Simulation summary

VMnAs2 (P-3m1) | r²SCAN | log moment slope with log volume: 1.07 | hydrostatic bulk modulus: 89.2 GPa
Y2NiSn2 (C2/m) | r²SCAN | log moment slope with log volume: 0.04 | hydrostatic bulk modulus: 83.5 GPa